DFT results

double perovskite Sr₂YOsO₆ by a study of an altermagnet's splitting in HSE06 (with r²SCAN's k-mesh correction) (remark: from a coarse k-mesh) => mean altermagnetic splitting in HSE06 0.013 eV
Co-struvite (NH₄CoPO₄·6H₂O) by a test of r²SCAN+U+rVV10's magnetic order (no splitting calculated) (remark: not an altermagnet) => mean altermagnetic splitting in HSE06 0.000 eV
Ge1 S4 Se4 V4 (space group F-43m, no. 216) by a test of r²SCAN's magnetic order (no splitting calculated) (remark: not an altermagnet) => mean altermagnetic splitting in HSE06 0.000 eV
tetragonal spinel Mn₂TiO₄ by a test of r²SCAN+U's magnetic order (no splitting calculated) (remark: not an altermagnet) => mean altermagnetic splitting in HSE06 0.000 eV
Ce4 Mn4 O11 (space group Pm, no. 6) by a test of r²SCAN+U's magnetic order (no splitting calculated) (remark: not an altermagnet) => mean altermagnetic splitting in HSE06 0.000 eV